First-principles data

Q: What does r2SCAN+rVV10 give for a surface Ti atom (bonded to 8 Si, and to F of the adsorbate; 0.1 Å above the adsorbate-free surface's top heavy atom) beside intact adsorbed SiF4 on clean C54 TiSi2(001) surface (coverage 0.64 per nm²) (remark: the thin slab distorts; the surface is metastable, as it has a lower form; a bond of the surface opens)?
A: The minimum bond distance r_min(Ti–Si) is 2.59 Å, the length of the longest titanium–silicon bond is 3.06 Å and the surface–adsorbate Ti–F bond length is 2.06 Å.